First-principles data

compound & space group & system & functional & density of states within about 0.2 eV of the Fermi level [states/eV per atom] \\
\hline
AuCu₂Sn₂ & P3m1 & - & WC & 0.385 \\
Cr₂Pd & P4/nmm & at 2 GPa & PBEsol & 1.103 \\